PBEsol predicts that PtCu3RuTa (R3m, No. 160) (remark: doubtful: the cell and its end members may not have kept one structure) has an energy of mixing from TaRuCu4 and TaRuPt4 in the F-43m structure of -47.4 meV/atom.